DFT results

Task: estimate the HSE06 result for Cs₄HgCdSn₂ [Pmma].
Answer: calculated minimum direct energy gap 0.62 eV

Q: What does MPB, on r²SCAN with the gap of HSE06 give for MgI₂ [P4₂/mnm]?
A: The minimum pitch between two waveguides at 450 nm is 679 nm.

Task: estimate the r2SCAN result for Li₂Zr₄N₅ [P-3m1].
Answer: electrical resistivity due to phonon scattering at 300 K along the least resistive direction 36.40 μΩ-cm, resistivity anisotropy ρ_max/ρ_min 45.04, phonon contribution to the resistivity at 77 K (Ziman formula, r2SCAN meta-GGA) 6.45 μΩ-cm, r2SCAN phonon-limited TCR at 300 K 0.407 % per K, r2SCAN Drude scattering time τ at 300 K 3.5 fs and plasma energy ħω_p (r2SCAN) 5.06 eV

Q: What does r2SCAN give for CaMnSiS₄ [I-4]?
A: The average volume per atom is 22 A^3/atom.

Q: What does HSE06 give for Cs₂PbGe [Ibca]?
A: The calculated minimum direct energy gap is 1.12 eV and the calculated band gap with SOC is 1.01 eV.

Task: estimate the r2SCAN result for GaSiCN [Pmm2].
Answer: E_f -0.4 eV atom⁻¹

Task: estimate the r2SCAN result for Mg2CdAs2 [I41/acd].
Answer: rigidity modulus 24 GPa and E-modulus 63 GPa

Task: estimate the r²SCAN's bands fitted to HSE06's (with spin-orbit coupling) result for AgCdInS3 [Cm].
Answer: input bandgap (HSE06+SOC) 1.25 eV

Task: estimate the r2SCAN result for Si₁₁As₄ [P-4m2].
Answer: average volume per atom 21 A^3/atom

Task: estimate the r2SCAN result for Rb₂ZrTe₃ [P2₁/c].
Answer: E_f -1.2 eV atom⁻¹

Q: What does isotropic Eliashberg theory in r²SCAN give for Ba₃Pd₂S [Cmmm] (spin-orbit: if heavy)?
A: The superconducting critical temperature T_c (isotropic Migdal–Eliashberg, r2SCAN, with any spin–orbit coupling correction) is 0.0 K.

Q: What does r2SCAN give for the (111) surface plane of Na₂BeF₄ [Ama2]?
A: The E_surf is 0.5 J/m^2.

Q: What does r2SCAN give for K₂SrBeI₄Br₂ [Cmc2₁]?
A: The mass per unit volume is 3.44 g/cc, the E_hull (compound itself excluded from the hull) is 28 meV/atom and the energy of cohesion is 3.10 eV atom⁻¹.

Q: What does r²SCAN+U give for Fe₅Ti₂WO₁₂ [P1]?
A: The net magnetization is 0.0 μB per atom.

Task: estimate the linear response in r²SCAN result for PdCdAs [I4/mmm].
Answer: electron-phonon interaction constant λ 0.35

Q: What does r²SCAN's bands fitted to HSE06's (with spin-orbit coupling) give for CsCu₃S₂ [P-3m1] (temperature: 900, bands: hse06, carriers: holes, doping: 19)?
A: The input bandgap (HSE06+SOC) is 2.67 eV.